First-principles data

[diffusion Monte Carlo on cohesion (with LDA's fixed nodes)] BaSi4O9 (P321): cohesive energy by diffusion Monte Carlo = 6.38 eV per atom
[diffusion Monte Carlo on cohesion (with LDA's fixed nodes)] CaK2Br4 (#55): cohesive energy by diffusion Monte Carlo = 3.53 eV per atom